Calculated properties

| crystal | symmetry | case | theory | remark | result |
|---|---|---|---|---|---|
| TiSiO4 | I-4 | -1% biaxial strain in the (001) plane | GGA-PBEsol | - | mean atomic volume 20.5 A^3/atom |
| tetragonal Ca<sub>2</sub>NF | #141 | - | r²SCAN | - | computed E<sub>g</sub> (direct) 2.416 eV |
| monoclinic LiVF<sub>6</sub> | #12 | uniaxial [001] strain of +1.2% | PET-OMAD-S (machine-learned potential) | - | total energy per atom referenced to zero strain 0.135 meV/atom; applied uniaxial stress (σ > 0 for tension) 0.268 GPa |
| triclinic ordered Al<sub>2</sub>Te<sub>0.5</sub>S<sub>2.5</sub> | #1 | - | r²SCAN | - | mean atomic volume 23.4 A^3/atom |
| orthorhombic HfTaNbC<sub>2</sub> | #44 | - | r²SCAN | - | E<sub>form</sub> -0.80 eV per atom |
| Ta2PdSb3 | P-4m2 | on the lattice of Zr2PdSb3 | SCAN | - | density of electronic states g(E) within roughly 0.2 eV on either side of the Fermi level 0.688 states/eV per atom |
| rhombohedral Cd<sub>6</sub>SeTe<sub>5</sub> | #146 | - | GGA-PBEsol | - | CBM effective mass 0.06 mₑ |
| HgZnS2 | Pmc21 | - | DFT-LDA | - | E<sub>form</sub> -0.60 eV per atom |
| trigonal RhAuSn<sub>2</sub> | #164 | - | r2SCAN+rVV10 | doubtful | average Fermi velocity 8.817 10⁵ m/s |
| orthorhombic ordered Mg<sub>0.5</sub>Zn<sub>0.5</sub>S<sub>0.5</sub>Se<sub>0.5</sub> | #25 | biaxially strained by -1% in the (001) plane | HSE | - | computed band gap 3.16 eV |
| rhombohedral Mn | #166 | pressurized to 10 GPa | r²SCAN | - | density of electronic states g(E) within roughly 0.2 eV on either side of the Fermi level 1.253 states/eV per atom; average Fermi velocity 3.068 10⁵ m/s |
| rhombohedral NaLaS<sub>2</sub> | #166 | - | GGA-PBEsol | - | mean electronic dielectric constant ε<sub>∞</sub> 5.351; directionally averaged long-wavelength refractive index 2.313; optical birefringence (extraordinary minus ordinary) -0.294 |